Computed values

ordered AlP<sub>0.4</sub>Sb<sub>0.6</sub> (R3m)
functional: PBEsol
harmonic mean of the directional hole effective masses: 0.228 m0
modulus of rigidity (Hill average): 33.53 GPa
modulus of elasticity (Hill average): 85.36 GPa
elastic stiffness c11: 111.8 GPa
elastic stiffness c12: 38.86 GPa

ScIn<sub>2</sub>AlN<sub>4</sub> (R-3m)
functional: SCAN
remark: doubtful: it includes the strain energy of another functional's geometry
E<sub>f</sub>: -0.77 eV/atom